DFT results

Task: estimate the HISS result for a single oxygen vacancy with an added NH unit near the amorphous HfO₂/amorphous SiO₂ heterointerface (1.2 Å into the amorphous HfO2 from interface 1) (remark: one site in one model; not checked against measurements).
Answer: binding energy (positive if bound) relative to a free NH radical (charge 0 before and after) 7.04 eV and binding energy (positive if bound) relative to a free NH radical (Fermi level at the CBM of amorphous HfO2) 7.04 eV